| Compound | Symmetry | System | Functional | Remark | ²⁹Si A-tensor principal component of least magnitude [MHz] | Intermediate-magnitude principal value of the ²⁹Si hyperfine tensor [MHz] | ²⁹Si principal hyperfine coupling constant of largest magnitude [MHz] |
|---|---|---|---|---|---|---|---|
| diamond cubic Si | #227 | native Si interstitial neighboring Bi at a substitutional site (Siᵢ–Bi_Si), charge 0, spin 1/2, about Cs symmetry, nucleus: Si with 4 Si at 2.35 to 2.43 Å, 3.24 Å from the atom with the most spin, mean of 2 alike | HSE06 | the isotropic part lacks core polarization | -76.1 | -77.0 | -81.4 |
| 4H-SiC | P63mc | F on C's site next to Mg on Si's site, 4H polytype, charge 0, spin 1/2, on the hexagonal site of C and the quasi-cubic site of Si, about C1 symmetry, nucleus: Si with 4 C at 1.88 to 1.89 Å, 2.92 Å from the atom with the most spin | HSE06 | this charge is never the stable one; the isotropic part lacks core polarization | -32.9 | -33.6 | -40.6 |
| beta-Si₃N₄ | - | substitutional vanadium impurity at the Si site, charge 0, spin 1/2, about Cs symmetry, nucleus: Si with 4 N at 1.72 to 1.74 Å, 3.05 Å from the atom with the most spin, mean of 2 alike | HSE06 | the isotropic part lacks core polarization | -18.7 | -19.0 | -22.3 |
| HfSiO4 | I41/amd | vanadium (V, which isn't a vacancy) on Hf's site, charge -2, spin 3/2, about C2v symmetry, nucleus: Si with 4 O at 1.61 to 1.63 Å, 2.73 Å from the atom with the most spin | HSE06 | the isotropic part lacks core polarization | -0.88 | -0.92 | -2.98 |